Computed values

scandium trialuminide (Al$_3$Sc) (No. 221), L12 phase, uniaxially compressed along [111] with the remaining stresses relaxed to zero / r2SCAN meta-GGA / lowest phonon frequency (over a small supercell's wavevectors without the translations, negative if imaginary, at 12% compressive strain): 3.39 THz
boron nitride (BN) (No. 186), wurtzite, (0001)[2$\bar{1}$$\bar{1}$0] shear, all other stress components relaxed / r2SCAN meta-GGA / lowest phonon frequency (over a small supercell's wavevectors without the translations, negative if imaginary, at 28% shear strain): 6.11 THz
zirconium(III) nitride (ZrN) (No. 225), shear plane (110), shear direction [1$\bar{1}$0], constant isotropic confining pressure 8 GPa, all other stresses relaxed, stress and strain zeroed after pressurization / r2SCAN meta-GGA / lowest phonon frequency (over a small supercell's wavevectors without the translations, negative if imaginary, at 10.5% shear strain): 2.69 THz
zinc telluride (ZnTe) (No. 216), pure shear stress on the (111) plane in the [1$\bar{1}$0] direction / r2SCAN meta-GGA / lowest phonon frequency (over a small supercell's wavevectors without the translations, negative if imaginary, at 35% shear strain): 1.12 THz
iron monoaluminide (FeAl) (No. 221), tensile loading in the [100] direction, uniaxial stress state / r2SCAN meta-GGA (remark: a lower, probably false magnetic state was set aside; run without spin, though a magnetic state lies lower at the highest stress) / lowest phonon frequency (over a small supercell's wavevectors without the translations, negative if imaginary, at 5% tensile strain): 0.89 THz
tungsten monocarbide (WC) (No. 187), WC-type phase, uniaxially strained normal to (10$\bar{1}$0), no Poisson relaxation / r2SCAN meta-GGA / lowest phonon frequency (over a small supercell's wavevectors without the translations, negative if imaginary, at 18% tensile strain): 2.83 THz
moly disilicide (MoSi$_2$) (No. 180), C40 crystal, stretched in the [2$\bar{1}$$\bar{1}$0] direction, cell otherwise free to relax / r2SCAN meta-GGA (remark: treated as a metal, though r2SCAN gives it a small gap) / lowest phonon frequency (over a small supercell's wavevectors without the translations, negative if imaginary, at 15% tensile strain): 0.35 THz
IrSi (Pnma), MnP-type structure, axes b < a < c, in tension along [001], other stresses relaxed / r2SCAN meta-GGA / lowest phonon frequency (over a small supercell's wavevectors without the translations, negative if imaginary, at 15% tensile strain): 1.51 THz
titanium trialuminide (TiAl$_3$) (No. 139), tI8 D0₂₂, stretched along [110] under uniaxial stress / r2SCAN meta-GGA (remark: run without spin, though a magnetic state lies lower at the highest stress) / lowest phonon frequency (over a small supercell's wavevectors without the translations, negative if imaginary, at 15% tensile strain): 1.09 THz
zirconium(IV) carbide (ZrC) (No. 225), pure shear stress on the (110) plane in the [1$\bar{1}$0] direction / r2SCAN meta-GGA (remark: past the first instability in r2SCAN) / lowest phonon frequency (over a small supercell's wavevectors without the translations, negative if imaginary, at 14% shear strain): -4.05 THz / lowest phonon frequency (over a small supercell's wavevectors without the translations, negative if imaginary, at 24.5% shear strain): -7.40 THz